Computed values

* Fe2Co3Cu3 in P4mm, neutral Co vacancy (next to 4 Co, 4 Cu and 4 Fe), 32-atom cell, from the pure elements: PET-OMat-S (machine-learned potential) defect formation enthalpy ΔHf 1.49 eV
* ordered Si0.5Sn0.5 in Imm2, No. 44, (010)-oriented surface, H-capped slab of thickness 11.1 Å: SCAN ionization energy 4.75 eV
* WMoSeS2Te, sheet: Stillinger-Weber (force field) mixing energy relative to isostructural WMoS3Te and WMoSe3Te sheets 14.04 meV/atom
* PbSe in Cmcm, No. 63, sheet, 1-layer slab: GGA-PBEsol ionization energy 4.50 eV
* MnFeSb in P-62m, No. 189: DFT-LDA magnetic moment 1.59 μB/atom
* GaAl2 in C2/c, No. 15: DFT-LDA (remark: doubtful: it includes the strain energy of another functional's geometry) enthalpy of formation 0.04 eV per atom
* Sc2AlN3 in Immm, (001) surface, 4.6 Å film: GGA-PBE surface energy σ 2.93 J/m2
* rock-salt TaC in Fm-3m, No. 225, (001)-oriented surface, t_film = 11.2 Å: r²SCAN electronic DOS in a window of about ±0.2 eV centered on the Fermi energy 0.310 states/eV per atom